Simulation summary

Task: estimate the r²SCAN+rVV10 result for Hf(NEt2)4 adsorbed on Si0.5Ge0.5(100)-(2×1), with one H on each dimer atom (coverage 0.41 per nm², intact) (remark: one random arrangement of the alloy).
Answer: shortest nonbonded H···Ge distance between adsorbate H and surface Ge 3.06 angstrom and largest change in d(Hf–N) from the free to the adsorbed molecule 0.012 angstrom